Relaxed structures from a DFT study of Ru(dmpd) adsorbed on Ru(10-15) precovered with 13.3 O per nm²

They can include metastable forms and reference structures, such as a clean host or a free molecule. Learned potentials proposed many of the starting structures, and made any amorphous part.

A slab (C7H11O18Ru81), relaxed in rev-vdW-DF2 with the first 40 atoms held:
117
Lattice="12.5651 0 0 -1.1695 10.7792 0 0 0 25" pbc="T T F"
Ru 6.883 0.747 6
Ru 6.591 3.442 6
Ru 6.299 6.136 6
Ru 6.006 8.831 6
Ru 0.308 0.034 6.134
Ru 0.016 2.728 6.134
Ru -0.276 5.423 6.134
Ru -0.569 8.118 6.134
Ru 4.544 1.856 6.803
Ru 4.252 4.551 6.803
Ru 3.96 7.246 6.803
Ru 3.667 9.941 6.803
Ru 10.535 1.143 6.937
Ru 10.242 3.838 6.937
Ru 9.95 6.533 6.937
Ru 9.657 9.227 6.937
Ru 2.498 0.271 7.607
Ru 2.205 2.966 7.607
Ru 1.913 5.661 7.607
Ru 1.621 8.355 7.607
Ru 8.196 2.252 7.741
Ru 7.903 4.947 7.741
Ru 7.611 7.642 7.741
Ru 7.318 10.337 7.741
Ru 0.159 1.381 8.411
Ru -0.134 4.075 8.411
Ru -0.426 6.77 8.411
Ru -0.718 9.465 8.411
Ru 6.149 0.667 8.544
Ru 5.857 3.362 8.544
Ru 5.564 6.057 8.544
Ru 5.272 8.752 8.544
Ru 10.385 2.49 9.214
Ru 10.092 5.185 9.214
Ru 9.8 7.88 9.214
Ru 9.508 10.574 9.214
Ru 3.81 1.777 9.348
Ru 3.518 4.471 9.348
Ru 3.225 7.166 9.348
Ru 2.933 9.861 9.348
Ru 8.352 0.907 9.995
Ru 8.06 3.6 9.994
Ru 7.767 6.291 9.995
Ru 7.489 8.993 10.023
Ru 1.754 0.204 10.103
Ru 1.452 2.88 10.106
Ru 1.177 5.57 10.107
Ru 0.908 8.274 10.137
Ru 5.957 2.002 10.835
Ru 5.658 4.717 10.835
Ru 5.375 7.394 10.819
Ru 5.087 10.098 10.816
Ru 11.997 1.299 10.933
Ru 11.695 3.998 10.921
Ru 11.394 6.703 10.934
Ru 11.113 9.377 10.934
Ru 3.993 0.407 11.639
Ru 3.388 5.854 11.643
Ru 3.119 8.521 11.586
Ru 3.692 3.126 11.658
Ru 9.676 2.436 11.823
Ru 9.39 5.097 11.794
Ru 9.121 7.781 11.847
Ru 8.839 10.513 11.821
Ru 1.556 1.561 12.379
Ru 1.265 4.175 12.381
Ru 0.959 7.023 12.398
Ru 0.716 9.548 12.389
Ru 7.54 0.836 12.548
Ru 7.231 3.519 12.474
Ru 6.964 6.18 12.542
Ru 6.697 8.907 12.597
O 9.391 1.055 13.213
Ru 11.655 5.242 13.191
Ru 11.404 8.15 13.234
O 8.567 9.103 13.201
O 2.811 0.271 13.27
Ru 11.925 2.676 13.296
O 9.016 3.754 13.315
O 2.185 5.721 13.262
O 8.818 6.303 13.34
Ru 11.065 10.754 13.284
Ru 5.368 1.947 13.392
O 2.555 2.999 13.353
Ru 5.061 4.63 13.387
Ru 4.63 7.319 13.463
Ru 4.35 10.012 13.467
O 6.504 7.464 14
O 0.747 8.283 13.97
O 6.211 10.262 14.017
O 11.191 6.612 14.517
O 11.866 1.329 14.614
O 3.797 8.588 14.612
O 10.796 9.404 14.596
O 5.069 0.652 14.723
O 5.133 3.28 14.743
O 11.47 4.054 14.725
O 4.499 5.836 14.72
Ru 9.646 5.338 15.07
H 7.181 3.91 15.285
H 8.522 2.012 15.554
C 7.806 4.549 15.912
H 9.574 7.897 16.103
H 10.134 2.11 16.316
C 9.08 2.407 16.414
H 7.246 5.356 16.38
C 9.206 6.918 16.429
C 8.902 3.894 16.537
H 8.153 6.905 16.705
H -0.765 7.45 16.803
C 9.966 4.65 17.135
C 10.176 6.063 17.059
H 8.663 1.93 17.317
H 10.839 4.067 17.443
H -0.254 5.836 17.375
C 11.525 6.6 17.439
H 11.473 6.962 18.48

A slab (C7H11O18Ru81), relaxed in rev-vdW-DF2 with the first 40 atoms held:
117
Lattice="12.5651 0 0 -1.1695 10.7792 0 0 0 25" pbc="T T F"
Ru 6.883 0.747 6
Ru 6.591 3.442 6
Ru 6.299 6.136 6
Ru 6.006 8.831 6
Ru 0.308 0.034 6.134
Ru 0.016 2.728 6.134
Ru -0.276 5.423 6.134
Ru -0.569 8.118 6.134
Ru 4.544 1.856 6.803
Ru 4.252 4.551 6.803
Ru 3.96 7.246 6.803
Ru 3.667 9.941 6.803
Ru 10.535 1.143 6.937
Ru 10.242 3.838 6.937
Ru 9.95 6.533 6.937
Ru 9.657 9.227 6.937
Ru 2.498 0.271 7.607
Ru 2.205 2.966 7.607
Ru 1.913 5.661 7.607
Ru 1.621 8.355 7.607
Ru 8.196 2.252 7.741
Ru 7.903 4.947 7.741
Ru 7.611 7.642 7.741
Ru 7.318 10.337 7.741
Ru 0.159 1.381 8.411
Ru -0.134 4.075 8.411
Ru -0.426 6.77 8.411
Ru -0.718 9.465 8.411
Ru 6.149 0.667 8.544
Ru 5.857 3.362 8.544
Ru 5.564 6.057 8.544
Ru 5.272 8.752 8.544
Ru 10.385 2.49 9.214
Ru 10.092 5.185 9.214
Ru 9.8 7.88 9.214
Ru 9.508 10.574 9.214
Ru 3.81 1.777 9.348
Ru 3.518 4.471 9.348
Ru 3.225 7.166 9.348
Ru 2.933 9.861 9.348
Ru 8.352 0.911 9.988
Ru 8.075 3.599 9.997
Ru 7.765 6.28 9.98
Ru 7.48 8.997 10.008
Ru 1.756 0.213 10.113
Ru 1.451 2.869 10.121
Ru 1.158 5.576 10.091
Ru 0.907 8.264 10.133
Ru 5.972 2.01 10.826
Ru 5.673 4.7 10.82
Ru 5.37 7.393 10.821
Ru 5.076 10.102 10.832
Ru 11.994 1.31 10.928
Ru 11.392 6.697 10.94
Ru 11.128 9.375 10.941
Ru 11.704 4.001 10.983
Ru 3.964 0.394 11.631
Ru 3.681 3.118 11.634
Ru 3.367 5.868 11.633
Ru 3.12 8.514 11.583
Ru 9.689 2.432 11.799
Ru 9.382 5.101 11.797
Ru 9.1 7.799 11.791
Ru 8.841 10.484 11.792
Ru 1.31 4.248 12.369
Ru 0.978 7.005 12.413
Ru 0.735 9.511 12.394
Ru 7.568 0.827 12.532
Ru 1.578 1.547 12.465
Ru 6.948 6.205 12.523
Ru 7.179 3.505 12.589
Ru 6.688 8.905 12.613
O 9.453 1.035 13.191
O 8.795 6.393 13.18
O 8.569 9.097 13.197
Ru 11.079 10.652 13.209
O 2.869 0.22 13.283
Ru 11.926 2.768 13.261
O 2.624 3.052 13.345
O 9.061 3.71 13.313
Ru 11.637 5.277 13.293
O 2.236 5.757 13.291
Ru 11.389 8.105 13.275
Ru 5.36 1.995 13.36
Ru 5.069 4.586 13.357
Ru 4.629 7.313 13.476
Ru 4.347 10.029 13.473
O 6.502 7.47 14.023
O 0.729 8.252 13.979
O 6.212 10.276 14.021
O 0.484 1.404 14.181
O 6.304 3.41 14.453
O 11.021 6.619 14.471
O 3.789 8.598 14.599
O 10.796 9.486 14.625
O 5.102 0.745 14.7
O 4.542 5.759 14.691
O 12.015 3.992 14.827
Ru 10.055 3.8 15.068
H 8.995 1.246 15.455
H 8.286 5.882 15.655
C 9.004 2.183 16.018
C 8.561 4.931 16.124
H 11.163 0.605 16.191
H 8.021 2.498 16.365
H 7.704 4.305 16.37
H 10.064 7.081 16.645
C 10.197 2.448 16.766
C 11.253 1.396 16.947
H 12.27 1.809 16.914
C 9.748 4.968 16.932
C 10.458 3.77 17.25
H 11.467 6.231 17.349
C 10.37 6.276 17.324
H 11.448 3.92 17.693
H 11.107 0.92 17.932
H 10.011 6.53 18.337

A slab (C7H11O18Ru81), relaxed in rev-vdW-DF2 with the first 40 atoms held:
117
Lattice="12.5651 0 0 -1.1695 10.7792 0 0 0 25" pbc="T T F"
Ru 6.883 0.747 6
Ru 6.591 3.442 6
Ru 6.299 6.136 6
Ru 6.006 8.831 6
Ru 0.308 0.034 6.134
Ru 0.016 2.728 6.134
Ru -0.276 5.423 6.134
Ru -0.569 8.118 6.134
Ru 4.544 1.856 6.803
Ru 4.252 4.551 6.803
Ru 3.96 7.246 6.803
Ru 3.667 9.941 6.803
Ru 10.535 1.143 6.937
Ru 10.242 3.838 6.937
Ru 9.95 6.533 6.937
Ru 9.657 9.227 6.937
Ru 2.498 0.271 7.607
Ru 2.205 2.966 7.607
Ru 1.913 5.661 7.607
Ru 1.621 8.355 7.607
Ru 8.196 2.252 7.741
Ru 7.903 4.947 7.741
Ru 7.611 7.642 7.741
Ru 7.318 10.337 7.741
Ru 0.159 1.381 8.411
Ru -0.134 4.075 8.411
Ru -0.426 6.77 8.411
Ru -0.718 9.465 8.411
Ru 6.149 0.667 8.544
Ru 5.857 3.362 8.544
Ru 5.564 6.057 8.544
Ru 5.272 8.752 8.544
Ru 10.385 2.49 9.214
Ru 10.092 5.185 9.214
Ru 9.8 7.88 9.214
Ru 9.508 10.574 9.214
Ru 3.81 1.777 9.348
Ru 3.518 4.471 9.348
Ru 3.225 7.166 9.348
Ru 2.933 9.861 9.348
Ru 8.365 0.919 10
Ru 8.065 3.602 9.982
Ru 7.777 6.282 10.004
Ru 7.482 8.992 10.018
Ru 1.745 0.202 10.088
Ru 1.45 2.893 10.119
Ru 1.179 5.557 10.119
Ru 0.905 8.287 10.133
Ru 5.976 2.016 10.818
Ru 5.683 4.709 10.825
Ru 5.365 7.391 10.83
Ru 5.081 10.095 10.822
Ru 11.693 4.015 10.903
Ru 11.381 6.694 10.95
Ru 11.11 9.381 10.916
Ru 12.009 1.304 10.952
Ru 3.973 0.384 11.62
Ru 3.682 3.128 11.622
Ru 3.363 5.858 11.624
Ru 3.115 8.522 11.579
Ru 9.687 2.428 11.825
Ru 9.39 5.109 11.816
Ru 9.111 7.786 11.843
Ru 8.827 10.512 11.813
Ru 1.604 1.52 12.378
Ru 0.968 7.052 12.396
Ru 0.708 9.563 12.395
Ru 7.547 0.824 12.539
Ru 1.29 4.181 12.499
Ru 6.975 6.203 12.541
Ru 7.203 3.51 12.585
Ru 6.679 8.908 12.609
O 9.39 1.044 13.215
Ru 11.975 2.573 13.231
Ru 11.651 5.27 13.209
Ru 11.388 8.17 13.213
O 8.554 9.107 13.196
Ru 12.213 0.001 13.303
O 2.849 0.251 13.278
Ru 5.351 1.988 13.335
O 2.667 2.964 13.345
O 9.086 3.757 13.299
Ru 5.069 4.573 13.345
O 2.243 5.795 13.264
O 8.82 6.325 13.361
Ru 4.619 7.298 13.469
Ru 4.343 10.014 13.466
O 6.487 7.465 14.011
O 0.726 8.303 13.967
O 6.2 10.269 14.028
O 0.276 4.098 14.262
O 6.27 3.376 14.439
O 11.212 6.621 14.497
O 3.759 8.58 14.579
O 10.76 9.404 14.58
O 5.08 0.732 14.676
O 11.881 1.377 14.668
O 4.538 5.741 14.684
Ru 9.695 5.479 15.11
H 7.919 2.287 15.601
H 9.686 2.001 15.743
H 7.058 4.479 15.838
C 8.807 2.454 16.221
C 7.964 4.853 16.311
C 8.997 3.912 16.534
H 0.093 6.683 16.453
H 10.468 7.722 16.525
H 11.09 3.525 16.846
H 0.324 4.94 16.779
C 9.975 6.778 16.77
C 10.337 4.32 16.863
C 10.844 5.645 16.972
H 7.798 5.712 16.956
C -0.236 5.837 17.072
H 8.641 1.927 17.177
H 9.054 6.901 17.336
H 0.011 6.082 18.119

A slab (C7H11O18Ru81), relaxed in rev-vdW-DF2 with the first 40 atoms held:
117
Lattice="12.5651 0 0 -1.1695 10.7792 0 0 0 25" pbc="T T F"
Ru 6.883 0.747 6
Ru 6.591 3.442 6
Ru 6.299 6.136 6
Ru 6.006 8.831 6
Ru 0.308 0.034 6.134
Ru 0.016 2.728 6.134
Ru -0.276 5.423 6.134
Ru -0.569 8.118 6.134
Ru 4.544 1.856 6.803
Ru 4.252 4.551 6.803
Ru 3.96 7.246 6.803
Ru 3.667 9.941 6.803
Ru 10.535 1.143 6.937
Ru 10.242 3.838 6.937
Ru 9.95 6.533 6.937
Ru 9.657 9.227 6.937
Ru 2.498 0.271 7.607
Ru 2.205 2.966 7.607
Ru 1.913 5.661 7.607
Ru 1.621 8.355 7.607
Ru 8.196 2.252 7.741
Ru 7.903 4.947 7.741
Ru 7.611 7.642 7.741
Ru 7.318 10.337 7.741
Ru 0.159 1.381 8.411
Ru -0.134 4.075 8.411
Ru -0.426 6.77 8.411
Ru -0.718 9.465 8.411
Ru 6.149 0.667 8.544
Ru 5.857 3.362 8.544
Ru 5.564 6.057 8.544
Ru 5.272 8.752 8.544
Ru 10.385 2.49 9.214
Ru 10.092 5.185 9.214
Ru 9.8 7.88 9.214
Ru 9.508 10.574 9.214
Ru 3.81 1.777 9.348
Ru 3.518 4.471 9.348
Ru 3.225 7.166 9.348
Ru 2.933 9.861 9.348
Ru 8.349 0.909 9.99
Ru 8.078 3.604 9.998
Ru 7.774 6.281 9.993
Ru 7.491 8.996 10.024
Ru 1.757 0.216 10.117
Ru 1.453 2.869 10.112
Ru 1.163 5.573 10.09
Ru 0.905 8.259 10.133
Ru 5.977 2.007 10.824
Ru 5.672 4.705 10.82
Ru 5.369 7.394 10.822
Ru 5.078 10.098 10.831
Ru 11.995 1.301 10.916
Ru 11.382 6.698 10.934
Ru 11.124 9.383 10.947
Ru 11.723 4.007 10.953
Ru 3.963 0.392 11.623
Ru 3.679 3.115 11.63
Ru 3.366 5.87 11.633
Ru 3.119 8.515 11.579
Ru 9.686 2.429 11.814
Ru 9.381 5.118 11.833
Ru 9.107 7.769 11.842
Ru 8.845 10.508 11.809
Ru 1.311 4.244 12.372
Ru 0.951 6.998 12.41
Ru 0.744 9.511 12.388
Ru 7.58 0.829 12.545
Ru 1.56 1.565 12.485
Ru 6.96 6.205 12.528
Ru 7.183 3.507 12.566
Ru 6.686 8.912 12.607
O 9.457 1.05 13.226
Ru 11.925 2.755 13.218
O 9.04 3.717 13.229
O 8.57 9.102 13.198
Ru 11.087 10.671 13.216
O 2.867 0.229 13.272
Ru 5.36 1.993 13.35
O 2.635 3.058 13.345
Ru 5.061 4.568 13.342
Ru 11.655 5.242 13.252
O 2.224 5.757 13.285
Ru 11.398 8.126 13.255
O 8.768 6.357 13.384
Ru 4.613 7.314 13.47
Ru 4.347 10.03 13.466
O 6.48 7.471 14.002
O 0.737 8.252 13.975
O 6.208 10.27 14.022
O 0.471 1.434 14.208
O 6.298 3.393 14.443
O 11.06 6.625 14.531
O 3.766 8.592 14.584
O 10.866 9.497 14.632
O 5.099 0.739 14.691
O 11.46 3.939 14.662
O 4.527 5.752 14.673
Ru 9.334 6.109 15.352
H 6.738 4.885 15.79
H 9.419 8.737 16.026
H 8.046 2.962 16.087
C 7.431 5.532 16.324
C 8.992 7.835 16.476
H 9.721 3.077 16.717
H 6.974 6.43 16.734
H 11.633 8.235 16.723
H 7.951 7.949 16.779
C 8.678 3.386 16.879
C 8.533 4.885 16.931
C 9.929 7.013 17.212
C 9.657 5.633 17.443
C 11.309 7.533 17.504
H -0.516 6.727 17.591
H 8.336 2.961 17.838
H 10.503 5.038 17.8
H 11.283 8.09 18.456

A slab (C7H11O18Ru81), relaxed in rev-vdW-DF2 with the first 40 atoms held:
117
Lattice="12.5651 0 0 -1.1695 10.7792 0 0 0 25" pbc="T T F"
Ru 6.883 0.747 6
Ru 6.591 3.442 6
Ru 6.299 6.136 6
Ru 6.006 8.831 6
Ru 0.308 0.034 6.134
Ru 0.016 2.728 6.134
Ru -0.276 5.423 6.134
Ru -0.569 8.118 6.134
Ru 4.544 1.856 6.803
Ru 4.252 4.551 6.803
Ru 3.96 7.246 6.803
Ru 3.667 9.941 6.803
Ru 10.535 1.143 6.937
Ru 10.242 3.838 6.937
Ru 9.95 6.533 6.937
Ru 9.657 9.227 6.937
Ru 2.498 0.271 7.607
Ru 2.205 2.966 7.607
Ru 1.913 5.661 7.607
Ru 1.621 8.355 7.607
Ru 8.196 2.252 7.741
Ru 7.903 4.947 7.741
Ru 7.611 7.642 7.741
Ru 7.318 10.337 7.741
Ru 0.159 1.381 8.411
Ru -0.134 4.075 8.411
Ru -0.426 6.77 8.411
Ru -0.718 9.465 8.411
Ru 6.149 0.667 8.544
Ru 5.857 3.362 8.544
Ru 5.564 6.057 8.544
Ru 5.272 8.752 8.544
Ru 10.385 2.49 9.214
Ru 10.092 5.185 9.214
Ru 9.8 7.88 9.214
Ru 9.508 10.574 9.214
Ru 3.81 1.777 9.348
Ru 3.518 4.471 9.348
Ru 3.225 7.166 9.348
Ru 2.933 9.861 9.348
Ru 8.36 0.914 10
Ru 8.077 3.606 9.996
Ru 7.777 6.282 9.997
Ru 7.486 8.995 10.02
Ru 1.749 0.205 10.103
Ru 1.444 2.878 10.1
Ru 1.171 5.568 10.103
Ru 0.907 8.274 10.137
Ru 5.972 2.01 10.82
Ru 5.674 4.706 10.82
Ru 5.366 7.393 10.827
Ru 5.076 10.092 10.825
Ru 11.996 1.301 10.94
Ru 11.706 4.008 10.933
Ru 11.387 6.702 10.941
Ru 11.111 9.379 10.933
Ru 3.972 0.393 11.617
Ru 3.684 3.121 11.632
Ru 3.368 5.86 11.627
Ru 3.121 8.52 11.578
Ru 9.675 2.42 11.83
Ru 9.387 5.111 11.841
Ru 9.109 7.773 11.844
Ru 8.835 10.515 11.822
Ru 1.568 1.566 12.384
Ru 1.288 4.18 12.378
Ru 0.963 7.019 12.396
Ru 0.72 9.549 12.387
Ru 7.546 0.818 12.539
Ru 6.96 6.204 12.53
Ru 7.183 3.505 12.567
Ru 6.682 8.908 12.61
O 9.381 1.039 13.225
O 9.036 3.713 13.238
Ru 11.682 5.242 13.219
Ru 11.415 8.137 13.232
O 8.565 9.102 13.2
O 2.825 0.27 13.266
Ru 5.352 1.992 13.347
Ru 11.94 2.666 13.29
Ru 5.061 4.565 13.345
O 2.202 5.727 13.263
Ru 11.073 10.771 13.278
O 2.593 3.003 13.361
O 8.773 6.353 13.381
Ru 4.605 7.307 13.473
Ru 4.333 10.018 13.47
O 6.473 7.466 14.004
O 0.745 8.273 13.967
O 6.192 10.262 14.027
O 6.292 3.385 14.444
O 11.072 6.631 14.5
O 11.851 1.318 14.618
O 11.405 4.009 14.626
O 3.751 8.582 14.588
O 10.84 9.423 14.586
O 5.077 0.733 14.684
O 4.521 5.745 14.675
Ru 9.368 6.082 15.338
H 6.79 4.825 15.792
H 9.426 8.705 16.037
H 8.097 2.91 16.077
C 7.482 5.475 16.325
C 9.016 7.794 16.484
H 9.797 3.041 16.626
H 7.021 6.364 16.749
H 11.654 8.225 16.706
C 8.76 3.336 16.841
H 7.978 7.89 16.802
C 8.597 4.833 16.913
C 9.972 6.975 17.201
C 9.719 5.589 17.419
H -0.466 6.71 17.549
C 11.348 7.509 17.482
H 8.471 2.9 17.812
H 10.576 5.001 17.76
H 11.329 8.051 18.441

A slab (O18Ru80), relaxed in rev-vdW-DF2 with the first 40 atoms held:
98
Lattice="12.5651 0 0 -1.1695 10.7792 0 0 0 25" pbc="T T F"
Ru 6.883 0.747 6
Ru 6.591 3.442 6
Ru 6.299 6.136 6
Ru 6.006 8.831 6
Ru 0.308 0.034 6.134
Ru 0.016 2.728 6.134
Ru -0.276 5.423 6.134
Ru -0.569 8.118 6.134
Ru 4.544 1.856 6.803
Ru 4.252 4.551 6.803
Ru 3.96 7.246 6.803
Ru 3.667 9.941 6.803
Ru 10.535 1.143 6.937
Ru 10.242 3.838 6.937
Ru 9.95 6.533 6.937
Ru 9.657 9.227 6.937
Ru 2.498 0.271 7.607
Ru 2.205 2.966 7.607
Ru 1.913 5.661 7.607
Ru 1.621 8.355 7.607
Ru 8.196 2.252 7.741
Ru 7.903 4.947 7.741
Ru 7.611 7.642 7.741
Ru 7.318 10.337 7.741
Ru 0.159 1.381 8.411
Ru -0.134 4.075 8.411
Ru -0.426 6.77 8.411
Ru -0.718 9.465 8.411
Ru 6.149 0.667 8.544
Ru 5.857 3.362 8.544
Ru 5.564 6.057 8.544
Ru 5.272 8.752 8.544
Ru 10.385 2.49 9.214
Ru 10.092 5.185 9.214
Ru 9.8 7.88 9.214
Ru 9.508 10.574 9.214
Ru 3.81 1.777 9.348
Ru 3.518 4.471 9.348
Ru 3.225 7.166 9.348
Ru 2.933 9.861 9.348
Ru 8.348 0.912 9.989
Ru 8.075 3.601 9.995
Ru 7.767 6.279 9.981
Ru 7.484 9.001 10.013
Ru 1.755 0.215 10.118
Ru 1.452 2.872 10.118
Ru 1.161 5.572 10.091
Ru 0.904 8.261 10.135
Ru 5.973 2.007 10.832
Ru 5.673 4.701 10.823
Ru 5.368 7.392 10.822
Ru 5.073 10.104 10.835
Ru 11.993 1.294 10.914
Ru 11.384 6.695 10.923
Ru 11.72 4.006 10.962
Ru 11.12 9.38 10.951
Ru 3.962 0.392 11.625
Ru 3.678 3.117 11.642
Ru 3.37 5.869 11.629
Ru 3.119 8.513 11.577
Ru 9.688 2.428 11.813
Ru 9.394 5.103 11.824
Ru 9.098 7.793 11.798
Ru 8.844 10.504 11.809
Ru 1.305 4.245 12.378
Ru 0.955 6.99 12.413
Ru 0.725 9.502 12.396
Ru 7.587 0.834 12.542
Ru 1.558 1.565 12.475
Ru 6.958 6.203 12.523
Ru 7.197 3.509 12.572
Ru 6.686 8.908 12.602
O 9.464 1.047 13.228
Ru 11.92 2.78 13.234
O 9.054 3.712 13.224
O 8.793 6.399 13.201
O 8.565 9.1 13.193
Ru 11.073 10.644 13.237
O 2.855 0.225 13.268
Ru 11.625 5.303 13.295
O 2.232 5.759 13.284
Ru 11.39 8.063 13.292
Ru 5.37 2.009 13.364
O 2.623 3.055 13.353
Ru 5.081 4.579 13.358
Ru 4.618 7.312 13.486
Ru 4.336 10.034 13.479
O 6.484 7.473 14.002
O 0.731 8.242 13.978
O 6.197 10.271 14.003
O 0.464 1.409 14.191
O 6.315 3.418 14.446
O 11.026 6.603 14.52
O 3.733 8.594 14.565
O 10.811 9.464 14.618
O 5.098 0.749 14.69
O 11.551 3.909 14.671
O 4.538 5.758 14.682
